ZrTiO4 (Pc), -3.6% biaxial strain in the (010) plane | DFT-PBEsol | m_h* (harmonic average over directions) 1.513 m_0
Mg3ZnTe4 (No. 65) | DFT-PBEsol (remark: doubtful: the gap is so narrow that the bands may be inverted) | m_h* (harmonic average over directions) 0.435 m_0
Li7NbO6 (No. 146), -2% equibiaxial strain in (0001) | DFT-PBE | m_h* (harmonic average over directions) 1.221 m_0
SnPbO3 (No. 38), -2.4% equibiaxial strain in (001) | DFT (LDA) | m_h* (harmonic average over directions) 0.716 m_0 | mean in-plane normal stress in the tension-positive convention -7.870 GPa
InGaSe2 (R3m) | PBE+D3(BJ) | m_h* (harmonic average over directions) 0.119 m_0
GeSiO4 (F-43m) | DFT-PBEsol (remark: doubtful) | m_h* (harmonic average over directions) 1.695 m_0
AgAlO2 (silver aluminate) (No. 194), +1% equibiaxial strain in (0001) | PBEsol+D3(BJ) (remark: doubtful) | m_h* (harmonic average over directions) 2.281 m_0
MnBiS2Cl (No. 12) | SCAN | m_h* (harmonic average over directions) 0.609 m_0 | highest spin moment of any atom 4.478 Bohr magnetons